Crystal, Case, Functional, Remark, Result
O vacancy with 2 added H atoms near the amorphous HfO₂/amorphous InGa₃Zn₂O₈ interface, "0.7 Å deep in a-InGa₃Zn₂O₈, measured from interface 1", TASK, one site in one model; a metastable level in HSE06; the glass itself may hold the carrier; the passivant doesn't stay bonded at the defect; the same calculation in HSE06 missed its lab check, thermodynamic charge-state transition energy (+3/+2) measured from the valence band top of amorphous InGa₃Zn₂O₈ 0.66 eV
Zn on Al's site near the interface of amorphous Al2O3 on amorphous InGa3Zn2O8, "2.0 Å into the amorphous Al2O3 from interface 2, at a site bonded to 4 O", HISS, one site in one model; a metastable level in HSE06; the same calculation in HSE06 missed its lab check, thermodynamic charge-state transition energy (0/-1) measured from the valence band top of amorphous InGa₃Zn₂O₈ 2.10 eV